Calculated properties

TaSi4C5 (P3m1, #156); GFN1-xTB (tight binding); lowest zone-center optical phonon frequency (negative if imaginary) 71.04 cm-1
InGaAl4Bi4P2 (Cm); MACE-MPA-0+D3(BJ) (machine-learned potential); lowest zone-center optical phonon frequency (negative if imaginary) 30.82 cm-1
Ca2CuGe2 (C2/m); PET-OMat-S (machine-learned potential); lowest zone-center optical phonon frequency (negative if imaginary) 73.81 cm-1
BaMg2AgSi (I4mm, #107); PET-OMAD-S (machine-learned potential); lowest zone-center optical phonon frequency (negative if imaginary) 89.07 cm-1